Computed values

* Ni4P2Sm (P4_2/mnm, tetragonal): DFT (r2SCAN) formation energy -0.83 eV per atom
* As2CaSi (I-42d, tetragonal): hybrid DFT (HSE06) formation energy -0.64 eV per atom
* scheelite-type SrMoO4 (I41/a): DFT (r2SCAN) formation energy -2.77 eV per atom; vs experimental value: formation enthalpy -370 kcal/mol (298 K)
* AsC2InNb4 (P-6m2, hexagonal): DFT (r2SCAN) formation energy -0.64 eV per atom
* Ba7Cu5 (C2/m, monoclinic): DFT (r2SCAN) formation energy 0.11 eV per atom
* PbSSc3 (Cmcm, orthorhombic): DFT (r2SCAN) formation energy -1.15 eV per atom
* Ag2AsKO4 (I-42m, tetragonal): DFT (r2SCAN) formation energy -1.15 eV per atom
* Mn2O4Ti (Pnma, orthorhombic): r²SCAN+U formation energy -2.52 eV per atom; vs experimental value: Mn2O4Ti (tetragonal, P4122): formation enthalpy -1750 kJ/mol (298 K)
* BrSTb (P2_1/c, monoclinic): r²SCAN+rVV10 formation energy -2.32 eV per atom
* orthorhombic perovskite O3ScY: hybrid DFT (HSE06) formation energy -3.70 eV per atom
* Ag2BiCuSe4 (I-4, tetragonal): r²SCAN+rVV10 formation energy -0.12 eV per atom
* half-Heusler PtSbSc (F-43m, cubic): hybrid DFT (HSE06) formation energy -1.38 eV per atom